First-principles data

crystal; symmetry; system; functional; result
A15 trivanadium silicide; -; biaxial ε∥ = -0.5%, (111) plane; DFT-PBEsol; lowest optical phonon at the zone centre (negative if imaginary) 105.4 cm⁻¹
LuYO₃; P3m1, No. 156; -; DFT-PBE; "lowest optical phonon at the zone centre (negative if imaginary) 116.4 cm⁻¹; mean electronic relative permittivity 4.360; long-wavelength refractive index (mean over directions) 2.088; birefringence (extraordinary less ordinary index) -0.043"
Sc₃Ga₂AlN₆; Cm, No. 8; -; PET-OMat-S (machine-learned potential); lowest optical phonon at the zone centre (negative if imaginary) 114.1 cm⁻¹
Al₃As₂Sb; I4̄m2, No. 119; +2% equibiaxial strain in (001), other strain components zero; DFT-PBE; lowest optical phonon at the zone centre (negative if imaginary) 74.66 cm⁻¹